Calculated properties

1. AgIrS$_2$ [P2$_1$/m]: derived from a search for surface states (r²SCAN+rVV10) (remark: may differ on a face or cut of like energy) semilocal E$_g$(surface)/E$_g$(bulk) 80 %
2. Ba$_3$Ti$_2$O$_7$ [I4/mmm]: derived from a search for surface states (r²SCAN) semilocal E$_g$(surface)/E$_g$(bulk) 98 %
3. LaSb$_3$O$_9$ [Cmcm]: derived from a search for surface states (r²SCAN) (remark: may differ on a face or cut of like energy) semilocal E$_g$(surface)/E$_g$(bulk) 62 %